formula  symmetry  case  functional  result  measured
LaNi2P2  I4/mmm  (112) surface, no spin  DFT-PBE  work function φ 3.65 eV  -
tetragonal Li4(SO4)S  No. 141  -  DFT-r2SCAN  volume per atom 13.6 Å³ per atom  -
CAN-type AlPO4 at 480 K and 6 bar  -  10% SF6 in N2, emptied to 0.02 bar  Ours   (rVV10)  percentage released 49.3 %  -
orthorhombic CaLaGe3 (calcium lanthanum germanide)  No. 63  -  DFT-r2SCAN  E_f -0.75 eV atom⁻¹  -
rhombohedral InGa(BO3)2  No. 148  -  r2SCAN+rVV10  DOS effective mass of electrons mde 0.51 m_0; m*e along the lightest axis 0.43 m_0; electron effective mass in the heaviest direction 0.77 m_0; CB to CB+1 separation ΔE at the CBM k-point 2.96 eV; hole density-of-states effective mass 12.23 m_0; effective hole mass mh* along the direction of smallest mass 1.54 m_0  -
spinel Na2MoO4  -  -  DD-r2SCANH with spin-orbit coupling  theoretical band gap 8.01 eV  optical gap = 4.57 eV (absorption edge from [F(R)hv]^2 plot, UV-Vis diffuse reflectance)
Cd knocked out of GaAs at −2.5% strain  -  -  DFT-PBEsol  defect-pair relaxation volume V_rel -11.9 Å^3  -
Pd9B  P-1  -  DFT-r2SCAN  volume per atom 14.3 Å³ per atom  -